BaAu2SiSeS3 [P1] | r2SCAN+rVV10 and r2SCAN (remark: signs depend on the cell's orientation) | piezoelectric constant e11: -0.07 C/m2 | piezoelectric constant e12: -0.18 C/m2 | piezoelectric constant e13: 0.10 C/m2 | piezoelectric constant e14: -0.07 C/m2 | piezoelectric constant e15: 0.01 C/m2 | piezoelectric constant e16: 0.04 C/m2
Cu3VTeS3 [R3m] | r2SCAN (remark: signs depend on the cell's orientation) | piezoelectric constant e15: -0.05 C/m2 | piezoelectric constant e22: -0.12 C/m2 | piezoelectric constant e31: -0.12 C/m2 | piezoelectric constant e33: 0.02 C/m2
monoclinic Cu2SiS3 | r2SCAN (remark: signs depend on the cell's orientation) | piezoelectric constant e11: 0.14 C/m2 | piezoelectric constant e12: -0.05 C/m2 | piezoelectric constant e13: -0.03 C/m2 | piezoelectric constant e15: -0.05 C/m2 | piezoelectric constant e24: -0.06 C/m2 | piezoelectric constant e26: -0.08 C/m2
La5GaSe8 [I-4] | r2SCAN+rVV10 and r2SCAN (remark: signs depend on the cell's orientation) | piezoelectric constant e14: -0.43 C/m2 | piezoelectric constant e15: -0.66 C/m2 | piezoelectric constant e31: -0.10 C/m2 | piezoelectric constant e36: -0.37 C/m2
YInSe3 [R3m] | r2SCAN+rVV10 and r2SCAN (remark: signs depend on the cell's orientation) | piezoelectric constant e15: 0.02 C/m2 | piezoelectric constant e22: 0.12 C/m2 | piezoelectric constant e31: -0.13 C/m2 | piezoelectric constant e33: -0.80 C/m2
Ni2InSbO6 [R3] | r2SCAN+U and HSE06 (remark: signs depend on the cell's orientation) | piezoelectric constant e11: -0.25 C/m2 | piezoelectric constant e14: 0.02 C/m2 | piezoelectric constant e15: 0.27 C/m2 | piezoelectric constant e22: 0.15 C/m2 | piezoelectric constant e31: 0.01 C/m2 | piezoelectric constant e33: -0.51 C/m2
Zr2(PO4)2(SO4) [Cc] | r2SCAN (remark: signs depend on the cell's orientation) | piezoelectric constant e11: 0.12 C/m2 | piezoelectric constant e12: 0.06 C/m2 | piezoelectric constant e13: 0.04 C/m2 | piezoelectric constant e15: -0.03 C/m2 | piezoelectric constant e24: 0.07 C/m2 | piezoelectric constant e26: 0.02 C/m2
sulvanite-type Cu3VTe4 [P-43m] | r2SCAN+rVV10 and r2SCAN (remark: signs depend on the cell's orientation) | piezoelectric constant e14: -0.14 C/m2
wurtzite BN | r2SCAN (remark: signs depend on the cell's orientation) | piezoelectric constant e15: 0.41 C/m2 | piezoelectric constant e31: 0.45 C/m2 | piezoelectric constant e33: -1.21 C/m2
Mg3Ti2O7 [Cmc21] | r2SCAN (remark: signs depend on the cell's orientation) | piezoelectric constant e15: 0.95 C/m2 | piezoelectric constant e24: 3.36 C/m2 | piezoelectric constant e31: 0.08 C/m2 | piezoelectric constant e32: 1.63 C/m2 | piezoelectric constant e33: 2.41 C/m2
Au2GeS3 [Cmc21] | r2SCAN+rVV10 and r2SCAN (remark: signs depend on the cell's orientation) | piezoelectric constant e15: 0.03 C/m2 | piezoelectric constant e24: -0.08 C/m2 | piezoelectric constant e31: 0.04 C/m2 | piezoelectric constant e32: 0.00 C/m2 | piezoelectric constant e33: 0.10 C/m2
AgGaSnSe4 [I-4] | r2SCAN+rVV10 and r2SCAN (remark: signs depend on the cell's orientation) | piezoelectric constant e14: 0.17 C/m2 | piezoelectric constant e15: 0.01 C/m2 | piezoelectric constant e31: 0.09 C/m2 | piezoelectric constant e36: 0.20 C/m2
Sr2MgAs2 [Cmc21] | r2SCAN+rVV10 and r2SCAN (remark: signs depend on the cell's orientation) | piezoelectric constant e15: -0.02 C/m2 | piezoelectric constant e24: -0.31 C/m2 | piezoelectric constant e31: 0.08 C/m2 | piezoelectric constant e32: -0.38 C/m2 | piezoelectric constant e33: 0.43 C/m2
TiRhBi [F-43m] | r2SCAN (remark: signs depend on the cell's orientation) | piezoelectric constant e14: -1.22 C/m2
orthorhombic La2Ti2O7 [Cmc21] | r2SCAN (remark: signs depend on the cell's orientation) | piezoelectric constant e15: -1.52 C/m2 | piezoelectric constant e24: 0.61 C/m2 | piezoelectric constant e31: -0.25 C/m2 | piezoelectric constant e32: -0.99 C/m2 | piezoelectric constant e33: -5.26 C/m2
WO2(TeO3) [Cc] | r2SCAN (remark: signs depend on the cell's orientation) | piezoelectric constant e11: 3.06 C/m2 | piezoelectric constant e12: -0.03 C/m2 | piezoelectric constant e13: -0.02 C/m2 | piezoelectric constant e15: 2.92 C/m2 | piezoelectric constant e24: 0.06 C/m2 | piezoelectric constant e26: 0.41 C/m2
low-temperature argyrodite Li6PS5I | r2SCAN (remark: signs depend on the cell's orientation) | piezoelectric constant e31: 0.06 C/m2 | piezoelectric constant e32: 0.17 C/m2 | piezoelectric constant e33: -0.27 C/m2 | piezoelectric constant e35: -0.08 C/m2
GaAlCrF6 [C2] | r2SCAN+U and HSE06 (remark: signs depend on the cell's orientation) | piezoelectric constant e34: -0.12 C/m2 | piezoelectric constant e36: 0.33 C/m2
IrSbS [Pca21] | r2SCAN (remark: signs depend on the cell's orientation) | piezoelectric constant e15: -0.14 C/m2 | piezoelectric constant e24: -0.03 C/m2 | piezoelectric constant e31: -0.05 C/m2 | piezoelectric constant e32: 0.02 C/m2 | piezoelectric constant e33: 0.18 C/m2
Mg2SnO4 [P4122] | r2SCAN (remark: signs depend on the cell's orientation) | piezoelectric constant e14: 0.01 C/m2
GaWMoO6 [Pc] | r2SCAN+U and HSE06 (remark: signs depend on the cell's orientation) | piezoelectric constant e11: -0.43 C/m2 | piezoelectric constant e12: -0.40 C/m2 | piezoelectric constant e13: 0.13 C/m2 | piezoelectric constant e15: 0.10 C/m2 | piezoelectric constant e24: 0.14 C/m2 | piezoelectric constant e26: -0.27 C/m2
TiV3O9 [Cc] | r2SCAN+U and HSE06 (remark: signs depend on the cell's orientation) | piezoelectric constant e31: -0.31 C/m2 | piezoelectric constant e32: -0.14 C/m2 | piezoelectric constant e33: 0.23 C/m2 | piezoelectric constant e35: 0.14 C/m2
Hf7ZrO16 [P1] | r2SCAN (remark: signs depend on the cell's orientation) | piezoelectric constant e31: 0.01 C/m2 | piezoelectric constant e32: 0.03 C/m2 | piezoelectric constant e33: 0.01 C/m2 | piezoelectric constant e34: 0.21 C/m2 | piezoelectric constant e35: -0.20 C/m2 | piezoelectric constant e36: -0.01 C/m2
Cu3NbTe3Se [R3m] | r2SCAN+rVV10 and r2SCAN (remark: signs depend on the cell's orientation) | piezoelectric constant e15: 0.08 C/m2 | piezoelectric constant e22: 0.06 C/m2 | piezoelectric constant e31: 0.02 C/m2 | piezoelectric constant e33: -0.18 C/m2
TlSbP2Se6 [P21] | r2SCAN+rVV10 and r2SCAN (remark: signs depend on the cell's orientation) | piezoelectric constant e34: 0.04 C/m2 | piezoelectric constant e36: -0.05 C/m2
CsBe2(BO3)F2 [R32] | r2SCAN (remark: signs depend on the cell's orientation) | piezoelectric constant e11: 0.01 C/m2 | piezoelectric constant e14: -0.02 C/m2
BaAg2GeTeS3 [P1] | r2SCAN+rVV10 and r2SCAN (remark: signs depend on the cell's orientation) | piezoelectric constant e11: -0.48 C/m2 | piezoelectric constant e12: -0.08 C/m2 | piezoelectric constant e13: -0.35 C/m2 | piezoelectric constant e14: 0.06 C/m2 | piezoelectric constant e15: 0.05 C/m2 | piezoelectric constant e16: 0.07 C/m2
TiNbO4 [I41md] | PBEsol+U (remark: signs depend on the cell's orientation) | piezoelectric constant e15: -1.35 C/m2 | piezoelectric constant e31: 0.03 C/m2 | piezoelectric constant e33: -0.41 C/m2
LiAlSi [F-43m] | r2SCAN (remark: signs depend on the cell's orientation) | piezoelectric constant e14: 0.48 C/m2
Zn2GeSiN4 [I-42m] | r2SCAN (remark: signs depend on the cell's orientation) | piezoelectric constant e14: -0.33 C/m2 | piezoelectric constant e36: -0.32 C/m2
Bi2MgTiO6 [P1] | r2SCAN (remark: signs depend on the cell's orientation) | piezoelectric constant e11: -3.12 C/m2 | piezoelectric constant e12: -1.02 C/m2 | piezoelectric constant e13: -0.17 C/m2 | piezoelectric constant e14: -0.47 C/m2 | piezoelectric constant e15: 1.72 C/m2 | piezoelectric constant e16: -0.48 C/m2
Y2ScInS6 [R3] | r2SCAN (remark: signs depend on the cell's orientation) | piezoelectric constant e11: -0.08 C/m2 | piezoelectric constant e14: 0.05 C/m2 | piezoelectric constant e15: 0.21 C/m2 | piezoelectric constant e22: 0.07 C/m2 | piezoelectric constant e31: 0.34 C/m2 | piezoelectric constant e33: 0.55 C/m2